Simulation summary

HISS run on a Si dangling bond (backed by one Ge, one O and one Si) near the interface of HfO2/SiO2 on Si0.75Ge0.25(001) strained to Si, 0.6 Å into the Si0.75Ge0.25 from interface 1, the upper (001) face of Si0.75Ge0.25 against SiO2 (remark: one site in one model; one charge is only metastable; the same calculation in HSE06 failed its lab check on Si and SiC) finished: E_t − E_v (0/-1), Si₀.₇₅Ge₀.₂₅ = 1.44 eV
unimolecular rate theory on CCSD(T)//PBE0-D3(BJ) run on gaseous cyclo[CH(CH(CH3)2)CH2CH2CH(CH3)CH2CH2], 10 Pa in 100 Pa of N2 (remark: the same calculation in ωB97M-V missed its lab check on main-group rates; faster routes may be missing) finished: log k upper limit (base 10, k in s⁻¹) for total one-step unimolecular decomposition at 100 °C = -27.7, log k upper limit (base 10, k in s⁻¹) for total one-step unimolecular decomposition at 200 °C = -17.3, log k upper limit (base 10, k in s⁻¹) for total one-step unimolecular decomposition at 300 °C = -10.5, log k upper limit (base 10, k in s⁻¹) for total one-step unimolecular decomposition at 400 °C = -5.7, lower-limit temperature for total one-step unimolecular decomposition at 0.01 s⁻¹ = 505 °C
r²SCAN+rVV10 run on hydroxylated monoclinic HfO2(-111), with 2.3 terminal OH, 2.3 bridging OH and 2.3 H2O per nm², reaction O-H* + SiMe3(NMe2) → O-SiMe3* + HNMe2 (first ligand exchange), 1.31 nm² cell finished: TS bond length of the new H-N bond = 1.03 angstrom, TS bond length of the new Si-O bond = 2.40 angstrom, saddle-point distance R(O···H) of the bond broken in the reaction = 1.91 angstrom, saddle-point distance R(Si···N) of the bond broken in the reaction = 1.90 angstrom
binary-encounter-Bethe (BEB) theory on Hartree-Fock orbitals with an ωB97M-V threshold run on gaseous SnF3I, name: trifluoroiodotin (remark: not checked against measurements) finished: total electron-impact ionization cross section at the peak = 9.74 Å², electron energy at the peak of the ionisation cross section = 83 eV
rev-vdW-DF2 run on C₆H₆* → cyclo[CCHCHCHCHCH]* + H* on the Ru(101̄1) surface (remark: this method missed its lab check) finished: transition-state energy relative to the adsorbed reactant = 0.57 eV, transition-state energy relative to the gas-phase reactant = -2.10 eV
PBE0-D3(BJ)//ωB97X-D3(BJ) run on the gas-phase dissociative ionization e⁻ + SnCl3(dmae) → SnCl2(dmae) + Cl⁺ + 2 e⁻, dmae: 2-dimethylaminoethoxo (remark: not checked against measurements) finished: thermochemical threshold E_th(0 K) = 16.50 eV
r²SCAN+rVV10 run on capacitor at V = 0 (film: wurtzite Al₀.₆₇Sc₀.₃₃N (0001), both electrodes: TiN (111) with Ti termination), 8 cation planes thick, ordered alloy with zigzag chains of the rarer cation, rock-salt TiN strained to fit the film, single domain, with 1/3 N added for each outermost cation at its top interface, polarized away from the top interface (remark: not checked against measurements) finished: mean out-of-plane polar cation–anion off-centring in the bulk material = 0.50 angstrom
ωB97M-V/SMD//B3LYP-D4 with no outer waters run on aqueous conversion of [CoCl4(H2O)2]⁻ (octahedral, singlet) to [CoCl4(H2O)]⁻ (trigonal bipyramidal, quintet), balanced by liquid water (remark: not checked against measurements; a closed shell was kept, though an open one is lower; a structure keeps a stray imaginary mode) finished: standard-state Gibbs free energy change (25 °C) = 4.7 kJ/mol